DFT results

[r²SCAN+rVV10] α-cristobalite SiO2(101) slab with single (Q3) silanols at a coverage of 4.9 nm⁻², C atom (in C3H10HfNO2; bonded to 3 H and N) of the adsorbed product of the step O-Hf(NEtMe)2(OH)* + H2O → O-Hf(NEtMe)(OH)2* + HNEtMe (earlier: Hf(NEtMe)4 binds at O-H and loses NEtMe as HNEtMe, then H2O replaces the grafted group's NEtMe with OH, releasing HNEtMe), adsorbed at a surface density of 0.61 × 10¹⁴ per cm² (remark: the product may have lower forms): bond length C-H = 1.10 Å, bond length C-N = 1.46 Å, height above the adsorbate-free surface's top heavy atom = 2.7 Å